DFT results

Calculations on substitutional Ni on Al sites at the (112)[1-10] symmetric tilt grain boundary of θ-phase CuAl₂ (one impurity atom per 0.83 nm²) with PBEsol (remark: not checked against measurements; the fracture surfaces are metastable) yield a Rice-Wang change in work of separation per solute atom, solute at its most stable site on either fracture surface (negative if embrittling) of -0.25 eV.

With r2SCAN, we obtain for an O atom (bonded to 3 In and 1 Ga; 3.52 Å from the defect) at interstitial H (charge -1; as a hydroxyl; nearest metals Ga at 2.5 Å, In at 2.7 Å, In at 2.8 Å, In at 3.0 Å and In at 3.1 Å) in amorphous In-Ga oxide (In:Ga = 2:1) (remark: not checked against measurements; a learned potential made the glass; it may ionize in a larger cell; metals trap two of the electrons, and in HSE06 such forms are almost never as stable as charge +1; includes a lasting rearrangement of the glass; without the cell's charged background, about 0.2 eV higher per unit of positive charge; with the core hole its sign may differ) an O 1s XPS binding energy shift (initial-state approximation) referenced to the mean of all O sites in the defect-free film of 0.45 eV and a change in the atom's initial-state O 1s binding energy on introducing the defect of 0.11 eV.